Computed values

At the DFT-r2SCAN level, BaPRh₂Sn in #107 shows a CIELAB lightness L* of 73, an a* coordinate in CIELAB color space of 2, a CIELAB yellow-blue coordinate b* of 7 and a CIELAB chroma C* of 7.

At the DFT-r2SCAN level, LaNiZn₂ in #63 shows a CIELAB lightness L* of 80, an a* coordinate in CIELAB color space of -2, a CIELAB yellow-blue coordinate b* of -1 and a CIELAB chroma C* of 2.

At the DFT-r2SCAN level, Bi₂Ni₃S₂ in #166 shows a CIELAB lightness L* of 79, an a* coordinate in CIELAB color space of 0.00, a CIELAB yellow-blue coordinate b* of 0.00 and a CIELAB chroma C* of 0.00.

At the DFT-r2SCAN level, CaZrP2 in R-3m shows a CIELAB lightness L* of 71, an a* coordinate in CIELAB color space of 0.00, a CIELAB yellow-blue coordinate b* of 19 and a CIELAB chroma C* of 19.